Fe3Pd (No. 10) was studied in LDA (VWN), where its net magnetic moment μ equals 2.07 μB/atom.
Within HSE06, BaTi2InO6 (No. 8) is found to have a net magnetic moment μ of 0.10 μB/atom.
Within v2-sregTM, Fe2PtNiN (P4/mmm) is found to have a net magnetic moment μ of 1.26 μB/atom.
Mn6AlGe (No. 187) was studied in r²SCAN (remark: not the ground state), where its net magnetic moment μ equals 2.57 μB/atom.
Within r²SCAN, TiWMoCo (Imm2) is found to have a net magnetic moment μ of 0.39 μB/atom.
Within PBEsol, IrMn3Ag2 (No. 6) (-3% biaxial strain in the (001) plane, other dimensions held) is found to have a net magnetic moment μ of 0.52 μB/atom.
Within PBEsol, BaCoO2 (No. 67) (+1.5% biaxial strain in the (010) plane, other dimensions held) is found to have a net magnetic moment μ of 0.00 μB/atom.
Am4AsP3 (No. 221) was studied in HSE06, where its net magnetic moment μ equals 3.00 μB/atom.